DFT results

PBEsol ΔSCF on r2SCAN+rVV10 geometries gives an S atom (in a molecule with no bond to the surface; bonded to 3 O and C; accepting an H bond from O) of intact adsorbed MeSO3H on Si(100)(2×1) with 0.5 ML OH and 0.5 ML H paired on each dimer, with OH confined to one side of the row (adsorption density 0.85 nm⁻²) (remark: not checked against measurements; the surface is metastable, as it has a lower form; at best metastable, as a reacted form is lower) an E$_B$(S 2p3/2) − E$_B$(S 2p3/2, S bonded to 3 O and C in gas-phase MeSO3H) of -1.38 eV.

r2SCAN+rVV10 predicts that Br-adsorbed GaAs(110) (θ = 11.8 Br/nm², initially adsorbate-free surface) (1.35 nm² surface cell) (remark: a rebuilt layer, which a real surface needn't reach) has a mean net Bader charge before modification, lifted surface As atoms bonded to 2 added Br atoms of -0.63 e and an average Bader atomic charge after the modification, for lifted surface As bonded to 2 of the added Br of 0.74 e.

r2SCAN+rVV10 gives ZrCp(NMe2)3 adsorbed on bare TiN(111), ending in Ti (associative (non-dissociative) adsorption at 0.68 nm⁻²) (remark: this method missed its lab check; the slab's magnetism is unchecked; the slab's magnetism is probably much exaggerated; at best metastable, as a reacted form is lower in r2SCAN+rVV10) an adsorption energy, negative when adsorption is favourable of -3.45 eV.

r²SCAN predicts that anatase TiO2 (I41/amd) with Si on 3.12% of the Ti sites (9.1×10²⁰ cm⁻³) (periodic array of neutral dopants, at the undoped r2SCAN lattice, no spin-orbit coupling) (remark: not checked against measurements) has a number of free charge carriers in the host bands per impurity atom of 0.00.

r²SCAN predicts that an O atom (bonded to 1 In, 1 Ga and 1 Zn; 3.92 Å from the defect) at an O vacancy (charge 0; the missing O was bonded to 1 In and 2 Ga; nearest metals Ga at 1.6 Å, Ga at 1.6 Å, In at 2.9 Å, Ga at 3.1 Å and Zn at 3.1 Å) in amorphous 1:2:1 indium-gallium-zinc oxide (remark: not checked against measurements; a learned potential made the glass; with the core hole its sign may differ) has an initial-state O 1s core-level shift (CLS) from the mean O binding energy in the defect-free film of -0.78 eV and an initial-state O 1s core-level binding energy shift relative to the same atom in the defect-free structure of -0.24 eV.

GGA-PBEsol predicts that AlN, layered hexagonal, buckling suppressed by constraint, Fe dopant on 4.17% of cation sites (no applied stress, one SQS realization with cell contents Al$_{46}$Fe$_2$N$_{48}$) (remark: not checked against measurements) has a cell length a of 3.305 angstrom and a lattice constant c of 4.155 angstrom.

LAK on r2SCAN geometries predicts that an O atom (bonded to 1 In and 3 Ga; 2.77 Å from the defect) at an O vacancy holding two H (charge +2; as one H on metal and a hydroxyl; the missing O was bonded to 3 Ga and 1 Zn; nearest metals Ga at 1.8 Å, Ga at 2.0 Å, Ga at 2.4 Å, Zn at 2.7 Å and Ga at 3.5 Å) in amorphous In-Ga-Zn oxide (In:Ga:Zn = 1:4:1) (remark: such values missed their lab check; a learned potential made the glass) has a C_Q(¹⁷O) of 3.54 MHz.

HSE06 ΔSCF on r2SCAN+rVV10 geometries predicts that a surface Hf atom (bonded to 6 O, and to O of the adsorbate; 1.5 Å below the adsorbate-free surface's top heavy atom; one of 2 alike) beside intact adsorbed Hf(OtBu)4 on hydroxylated m-HfO$_2$(-111) with terminal and bridging OH coverages of 2.3 and 2.3 nm⁻² (adsorption density 0.57 nm⁻²) (remark: its lab check passed, but had no case like this; less sure for a transition metal in a compound) has a Hf 4f7/2 binding energy shift relative to the substrate peak of 0.01 eV.

ωB97M-V/SMD//B3LYP-D4 gives the TS3 structure on the aqueous-phase pathway for Mo–O scission of MoO$_2$(OH)-OMoO$_2$OH (a molecular model of MoO$_3$) by the HF$_2$⁻ anion (1 further explicit water, etchant at 1 mol/L, a path on which the metal first binds the new group; at this point: Mo-O breaks and H transfer) a Mo-O WBO (bond to leaving group) of 0.13, an intrinsic atomic orbital partial charge on the central molybdenum atom of 1.94 e and a charge of the departing O atom in the intrinsic atomic orbital basis of -0.74 e.

HSE06 on r2SCAN geometries gives a Ga atom (bonded to 4 O; to 5 O without the defect; 1.69 Å from the defect) at an O vacancy with one H 4.0 Å away (charge +1; as H on metal; the missing O was bonded to 3 Ga; the metals nearest to the vacant site are Ga at 1.7 Å, Ga at 2.1 Å, Ga at 2.4 Å, Ga at 3.0 Å and Ga at 3.4 Å) in amorphous Ga-Zn-O with Ga:Zn = 5:1 (remark: such values missed their lab check; a learned potential made the glass; includes a lasting rearrangement of the glass) a nuclear quadrupole coupling constant C_Q of ⁷¹Ga of 17.9 MHz.

HSE gives C on N's site next to Zn on Al's site in wurtzite AlN [P63mc] (in its lowest form at each charge) (remark: the pair may not be bound; not checked against measurements) a Fermi level above E$_V$ at which the stable charge state changes between -1 and -2, for a hydrostatic volume change of -1.5% of 2.958 eV, a Fermi level above E$_V$ at which the stable charge state changes between -1 and -2, for a hydrostatic volume change of +1.5% of 2.912 eV, an ε(-1/-2) − E$_{VBM}$ at -2% biaxial (001) strain of 3.090 eV, an ε(-1/-2) − E$_{VBM}$ at +2% biaxial (001) strain of 2.713 eV, an ε(-1/-2) − E$_{VBM}$ under [100] uniaxial stress at -1% strain of 2.972 eV and an ε(-1/-2) − E$_{VBM}$ under [100] uniaxial stress at +1% strain of 2.898 eV.

HSE gives B on C's site next to O on C's site in C [Fd-3m] (in its lowest form at each charge) (remark: the spin is unsure) an acceptor level (0/-) above E$_v$ of 3.57 eV, a pressure coefficient of the (0/-1) transition level relative to the valence band maximum of 11 meV/GPa and a pressure coefficient of the energy separation from the (0/-1) level up to the CBM of -6 meV/GPa.

RPBE on r2SCAN+rVV10 geometries gives a polar Pca2_1 Hf$_{0.5}$Zr$_{0.5}$O$_2$(001) slab between the (110) faces of two tungsten electrodes shorted together (8 cation planes thick, ordered alloy, bcc W strained to fit the film, abrupt single-domain model, polarization counted from cubic fluorite, with 1/2 O added and 1/2 H added for each outermost cation at its top interface, polarized away from the top interface) (remark: not checked against measurements) an out-of-plane electric field in the film (negative when opposite to the polarization) of 2.3 MV/cm.

HSE06 on r2SCAN geometries gives a Zn atom (bonded to 4 O; 3.09 Å from the defect) at an O vacancy (charge 0; the missing O was bonded to 3 In; nearest metals In at 1.9 Å, In at 2.0 Å, In at 2.5 Å, Zn at 3.0 Å and Zn at 3.1 Å) in amorphous In-Zn-O with In:Zn = 2:1 (remark: such values missed their lab check; a learned potential made the glass) a ⁶⁷Zn quadrupolar coupling constant C_Q of 26.6 MHz.

r2SCAN+rVV10 predicts that SiH3(NMe2) adsorbed on β-Si3N4(10-10) with 4.5 NH2 and 4.5 NH per nm² (coverage 0.76 per nm², intact) (remark: not checked against measurements) has an adsorption energy, negative when adsorption is favourable of -0.53 eV.

LAK ΔSCF on r2SCAN geometries predicts that an O atom (neighbours Ga at 1.90 Å (which has 5 O), In at 2.17 Å (6 O), In at 2.23 Å (4 O), In at 2.41 Å (5 O); 2.73 Å from the defect) at interstitial H (charge -1; as H on metal; nearest metals Zn at 1.7 Å, In at 1.8 Å, Zn at 2.8 Å, Ga at 3.1 Å and In at 3.2 Å) in amorphous 3:1:1 indium-gallium-zinc oxide (remark: not checked against measurements; a learned potential made the glass; usually not the lowest form at this charge; without the cell's charged background, about 0.2 eV higher per unit of positive charge) has a ΔBE(O 1s) relative to the O mean in the defect-free film of -0.03 eV.